{"compound": "amorphous SiO2 with 4.1 OH per nm²", "system": "Mo(CO)6 adsorbed on a full inhibitor layer of butanoic acid (bound by nPrCOOH + OH* → C4H7O2* + H2O; 3.4 per nm²), 1.45 nm² cell", "method": "transition-state theory on ωB97M-V//r²SCAN+rVV10", "remark": "not checked against measurements; one patch of a glass that a learned potential made; the slab has a lower form; with estimated vibrations", "Arrhenius activation energy of molecular desorption (250 °C) [eV]": 0.48, "log10 of the rate constant of molecular desorption in s⁻¹ (150 °C)": 10.7, "log10 of the rate constant of molecular desorption in s⁻¹ (250 °C)": 11.8, "log10 of the rate constant of molecular desorption in s⁻¹ (350 °C)": 12.6}
{"compound": "bare Cu(111)", "system": "bis(cyclopentadienyl)ruthenium adsorbed on a full inhibitor layer of 3-hexyne (bound by hexyne → C6H9* + ½ H2; 2.7 per nm²), 1.48 nm² cell", "method": "transition-state theory on r²SCAN+rVV10", "remark": "not checked against measurements; with estimated vibrations", "Arrhenius activation energy of molecular desorption (250 °C) [eV]": 0.49, "log10 of the prefactor of molecular desorption in s⁻¹ (250 °C)": 16.3, "log10 of the rate constant of molecular desorption in s⁻¹ (150 °C)": 10.4, "log10 of the rate constant of molecular desorption in s⁻¹ (250 °C)": 11.6, "log10 of the rate constant of molecular desorption in s⁻¹ (350 °C)": 12.3}
{"compound": "amorphous HfO2 with 6.7 OH/nm²", "system": "HfI4 adsorbed on a full inhibitor layer of bis(dimethylamino)dimethylsilane (bound by SiMe2(NMe2)2 + H* → SiC4H12N* + C2H7N; 1.7 per nm²), 1.19 nm² cell", "method": "transition-state theory on HSE06-D3(BJ)//r²SCAN+rVV10", "remark": "not checked against measurements; one patch of a glass that a learned potential made; with estimated vibrations", "Arrhenius activation energy of molecular desorption (250 °C) [eV]": 0.87, "log10 of the rate constant of molecular desorption in s⁻¹ (150 °C)": 7.4, "log10 of the rate constant of molecular desorption in s⁻¹ (250 °C)": 9.4, "log10 of the rate constant of molecular desorption in s⁻¹ (350 °C)": 10.8}
{"compound": "bare (110) face of molybdenum", "system": "bis(ethylbenzene)molybdenum adsorbed on a full inhibitor layer of bis(dimethylamino)dimethylsilane (bound by SiMe2(NMe2)2 → SiC6H17N2* + ½ H2; 2.0 per nm²), less one molecule per cell,, 1.54 nm² cell", "method": "transition-state theory on r²SCAN+rVV10", "remark": "not checked against measurements; a structure isn't fully relaxed; with estimated vibrations", "Arrhenius activation energy of molecular desorption (250 °C) [eV]": 2.16, "log10 of the prefactor of molecular desorption in s⁻¹ (250 °C)": 19.1, "log10 of the rate constant of molecular desorption in s⁻¹ (150 °C)": -6.7, "log10 of the rate constant of molecular desorption in s⁻¹ (250 °C)": -1.8, "log10 of the rate constant of molecular desorption in s⁻¹ (350 °C)": 1.6}
{"compound": "amorphous TiO2 with 4.1 OH/nm²", "system": "tetrakis(dimethylamido)titanium adsorbed on a full inhibitor layer of bis(dimethylamino)dimethylsilane (bound by SiMe2(NMe2)2 + H* → SiC4H12N* + C2H7N; 2.0 per nm²), less one molecule per cell,, 1.46 nm² cell", "method": "transition-state theory on r²SCAN+rVV10", "remark": "not checked against measurements; one patch of a glass that a learned potential made; with estimated vibrations", "Arrhenius activation energy of molecular desorption (250 °C) [eV]": 1.41, "log10 of the prefactor of molecular desorption in s⁻¹ (250 °C)": 24.3, "log10 of the rate constant of molecular desorption in s⁻¹ (150 °C)": 7.5, "log10 of the rate constant of molecular desorption in s⁻¹ (250 °C)": 10.7, "log10 of the rate constant of molecular desorption in s⁻¹ (350 °C)": 12.9}
{"compound": "bare W(110)", "system": "HfCl4 adsorbed on a full inhibitor layer of 3-hexyne (bound by hexyne → C6H9* + ½ H2; 3.4 per nm²), 1.48 nm² cell", "method": "transition-state theory on optB88-vdW//r²SCAN+rVV10", "remark": "not checked against measurements; with estimated vibrations", "Arrhenius activation energy of molecular desorption (250 °C) [eV]": 0.47, "log10 of the rate constant of molecular desorption in s⁻¹ (150 °C)": 10.9, "log10 of the rate constant of molecular desorption in s⁻¹ (250 °C)": 12.0, "log10 of the rate constant of molecular desorption in s⁻¹ (350 °C)": 12.7}
{"compound": "bare (0001) face of ruthenium", "system": "tetrakis(dimethylamido)molybdenum adsorbed, 1.01 nm² cell", "method": "transition-state theory on r²SCAN+rVV10", "remark": "crowded by its periodic images", "Arrhenius activation energy of molecular desorption (250 °C) [eV]": 4.38, "log10 of the prefactor of molecular desorption in s⁻¹ (250 °C)": 22.9, "log10 of the rate constant of molecular desorption in s⁻¹ (150 °C)": -29.3, "log10 of the rate constant of molecular desorption in s⁻¹ (250 °C)": -19.3, "log10 of the rate constant of molecular desorption in s⁻¹ (350 °C)": -12.6, "log10 of the rate constant of molecular desorption in s⁻¹ (450 °C)": -7.7}
{"compound": "bare TiN(100)", "system": "hexafluoroacetylacetone (enol) adsorbed, 1.16 nm² cell", "method": "transition-state theory on rev-vdW-DF2//r²SCAN+rVV10", "remark": "not checked against measurements", "Arrhenius activation energy of molecular desorption (250 °C) [eV]": 2.65, "log10 of the rate constant of molecular desorption in s⁻¹ (150 °C)": -12.3, "log10 of the rate constant of molecular desorption in s⁻¹ (250 °C)": -6.2, "log10 of the rate constant of molecular desorption in s⁻¹ (350 °C)": -2.2, "log10 of the rate constant of molecular desorption in s⁻¹ (450 °C)": 0.8}
{"compound": "β-Si3N4(0001) with surface group densities of 6.0 nm⁻² (OH) and 6.0 nm⁻² (NH)", "system": "tetraisopropoxohafnium adsorbed, 1.50 nm² cell", "method": "transition-state theory on optB88-vdW//r²SCAN+rVV10", "remark": "not checked against measurements; the slab has a lower form", "Arrhenius activation energy of molecular desorption (250 °C) [eV]": 1.78, "log10 of the rate constant of molecular desorption in s⁻¹ (150 °C)": 0.4, "log10 of the rate constant of molecular desorption in s⁻¹ (250 °C)": 4.5, "log10 of the rate constant of molecular desorption in s⁻¹ (350 °C)": 7.2, "log10 of the rate constant of molecular desorption in s⁻¹ (450 °C)": 9.2}
{"compound": "bare Co(0001)", "system": "MoCl5 adsorbed on a full inhibitor layer of acetic acid (bound by AcOH → C2H3O2* + ½ H2; 6.8 per nm²), less one molecule per cell,, 1.47 nm² cell", "method": "transition-state theory on optB88-vdW//r²SCAN+rVV10", "remark": "not checked against measurements; it binds more strongly between the inhibitors; the adsorbed precursor is ionized, so this holds only at about one per cell; with estimated vibrations", "Arrhenius activation energy of molecular desorption (400 °C) [eV]": 1.58, "log10 of the rate constant of molecular desorption in s⁻¹ (250 °C)": 1.6, "log10 of the rate constant of molecular desorption in s⁻¹ (400 °C)": 5.0, "log10 of the rate constant of molecular desorption in s⁻¹ (550 °C)": 7.2}
{"compound": "amorphous Al2O3 with 7.2 OH/nm²", "system": "MoO2Cl2 adsorbed on a full inhibitor layer of CF3C2H4SH (bound by CF3C2H4SH + OH* → C3H4SF3* + H2O; 2.7 per nm²), 1.11 nm² cell", "method": "transition-state theory on optB88-vdW//r²SCAN+rVV10", "remark": "not checked against measurements; one patch of a glass that a learned potential made; the slab has a lower form; with estimated vibrations", "Arrhenius activation energy of molecular desorption (400 °C) [eV]": 1.28, "log10 of the rate constant of molecular desorption in s⁻¹ (250 °C)": 4.9, "log10 of the rate constant of molecular desorption in s⁻¹ (400 °C)": 7.7, "log10 of the rate constant of molecular desorption in s⁻¹ (550 °C)": 9.4}
{"compound": "AlN(0001) with 75% of the surface Al atoms bearing NH2 and 25% bearing NH3", "system": "butylphosphonic acid adsorbed, 1.00 nm² cell", "method": "transition-state theory on HSE06-D3(BJ)//r²SCAN+rVV10", "remark": "not checked against measurements; the polar slab has an unscreened field", "Arrhenius activation energy of molecular desorption (250 °C) [eV]": 1.00, "log10 of the rate constant of molecular desorption in s⁻¹ (150 °C)": 8.1, "log10 of the rate constant of molecular desorption in s⁻¹ (250 °C)": 10.4, "log10 of the rate constant of molecular desorption in s⁻¹ (350 °C)": 11.9, "log10 of the rate constant of molecular desorption in s⁻¹ (450 °C)": 13.0}
{"compound": "hydroxylated ZrO2(-111) in the monoclinic phase, with 4.5 bridging OH/nm²", "system": "MoCl5 adsorbed on a full inhibitor layer of aniline (bound by aniline + OH* → C6H6N* + H2O; 2.3 per nm²), 1.33 nm² cell", "method": "transition-state theory on rev-vdW-DF2//r²SCAN+rVV10", "remark": "not checked against measurements; with estimated vibrations", "Arrhenius activation energy of molecular desorption (400 °C) [eV]": 1.42, "log10 of the rate constant of molecular desorption in s⁻¹ (250 °C)": 3.5, "log10 of the rate constant of molecular desorption in s⁻¹ (400 °C)": 6.6, "log10 of the rate constant of molecular desorption in s⁻¹ (550 °C)": 8.5}
{"compound": "bare C54-TiSi2(001)", "system": "tetrakis(dimethylamido)hafnium adsorbed on a full inhibitor layer of trimethoxy(propyl)silane (bound by Si(nPr)(OMe)3 → SiC5H13O2* + CH3O*; 1.3 per nm²), less one molecule per cell,, 1.57 nm² cell", "method": "transition-state theory on optB88-vdW//r²SCAN+rVV10", "remark": "not checked against measurements; the slab has a lower form; with estimated vibrations", "Arrhenius activation energy of molecular desorption (250 °C) [eV]": 3.37, "log10 of the rate constant of molecular desorption in s⁻¹ (150 °C)": -16.1, "log10 of the rate constant of molecular desorption in s⁻¹ (250 °C)": -8.4, "log10 of the rate constant of molecular desorption in s⁻¹ (350 °C)": -3.2}
{"compound": "amorphous InGaZnO4 with 6.9 OH/nm²", "system": "HfCl4 adsorbed on a full inhibitor layer of (dimethylamino)trimethylsilane (bound by SiMe3(NMe2) + H* → SiC3H9* + C2H7N; 3.4 per nm²), less one molecule per cell,, 1.16 nm² cell", "method": "transition-state theory on ωB97M-V//r²SCAN+rVV10", "remark": "not checked against measurements; it binds more strongly between the inhibitors; one patch of a glass that a learned potential made; the slab has a lower form; with estimated vibrations", "Arrhenius activation energy of molecular desorption (250 °C) [eV]": 0.45, "log10 of the rate constant of molecular desorption in s⁻¹ (150 °C)": 11.1, "log10 of the rate constant of molecular desorption in s⁻¹ (250 °C)": 12.1, "log10 of the rate constant of molecular desorption in s⁻¹ (350 °C)": 12.8}
{"compound": "amorphous Ta2O5 with 4.7 OH/nm²", "system": "HfCl4 adsorbed on a full inhibitor layer of acetic acid (bound by AcOH + OH* → C2H3O2* + H2O; 3.9 per nm²), 1.27 nm² cell", "method": "transition-state theory on rev-vdW-DF2//r²SCAN+rVV10", "remark": "not checked against measurements; one patch of a glass that a learned potential made; the slab has a lower form; with estimated vibrations", "Arrhenius activation energy of molecular desorption (250 °C) [eV]": 1.54, "log10 of the rate constant of molecular desorption in s⁻¹ (150 °C)": -1.4, "log10 of the rate constant of molecular desorption in s⁻¹ (250 °C)": 2.2, "log10 of the rate constant of molecular desorption in s⁻¹ (350 °C)": 4.5}
{"compound": "native oxide of tungsten, modeled as amorphous WO3 with 4.1 OH per nm²", "system": "(1,3-cyclohexadiene)(p-cymene)ruthenium adsorbed, 1.46 nm² cell", "method": "transition-state theory on HSE06-D3(BJ)//r²SCAN+rVV10", "remark": "not checked against measurements; an electron probably moves on adsorption; its electronic state is in doubt; one patch of a glass that a learned potential made; the adsorbed molecule is an ion", "Arrhenius activation energy of molecular desorption (250 °C) [eV]": 1.10, "log10 of the rate constant of molecular desorption in s⁻¹ (150 °C)": 5.4, "log10 of the rate constant of molecular desorption in s⁻¹ (250 °C)": 7.9, "log10 of the rate constant of molecular desorption in s⁻¹ (350 °C)": 9.6, "log10 of the rate constant of molecular desorption in s⁻¹ (450 °C)": 10.8}